Computed values

With r²SCAN+SOC, we obtain for the (10-10) facet of Ti3Ir2Ge3 in P-62m, hexagonal (6.1-Å-thick slab) a work function Φ of 4.5 eV.

Calculations on the (100) facet of IrAsTe in Pmn21, orthorhombic (5.9-Å-thick slab) with r²SCAN yield a work function Φ of 5.0 eV.

With HSE, we obtain for the (001) facet of Mn4Al3 in I4/mmm, tetragonal (10.4-Å-thick slab) a work function Φ of 3.2 eV.

With HSE, we obtain for the (001) facet of TiTa5 in P21/m, monoclinic (16.0-Å-thick slab) a work function Φ of 3.8 eV.

With SOGGA, we obtain for the (100) facet of Ta2PtPd4 in C2/m, monoclinic (8.9-Å-thick slab) a work function Φ of 4.5 eV.

With r²SCAN, we obtain for a slab model of the (11-20) surface of Pt2Al3 (approx. thickness 8 Å, Cu instead of the outermost Al) (remark: doubtful) a work function Φ of 4.7 eV.

Calculations on the (101) facet of Pt2Ag3 in I4/mmm, tetragonal (11.0-Å-thick slab) with HSE yield a work function Φ of 4.7 eV.

Calculations on the (010) facet of Sc3RhCo2Ge3 in Amm2, orthorhombic (11.0-Å-thick slab) with HSE yield a work function Φ of 3.5 eV.